DFT results

Q: What does a search for hops corrected in HSE06 (with a learned potential, which alone relaxed some or all structures) give for Sn5O6 (P21/c) (remark: here with no correction for the supercell's size)?
A: The migration barrier for O by vacancies along the easiest path, by HSE06 is 0.75 eV.

Q: What does a search for hops corrected in HSE06 (with a learned potential, which alone relaxed some or all structures) give for alpha-PbO2-type SnO2 (Pbcn) (ion: O, by: vacancy, directions: 1) (remark: here with no correction for the supercell's size)?
A: The migration barrier for O by vacancies along the easiest path, by HSE06 is 1.47 eV.

Task: estimate the a search for hops corrected in HSE06 (with a learned potential, which alone relaxed some or all structures) result for pyrochlore Ti2Gd2O7 (ion: O, by: vacancy, directions: 1) (remark: here with no correction for the supercell's size).
Answer: migration barrier for O by vacancies along the easiest path, by HSE06 0.38 eV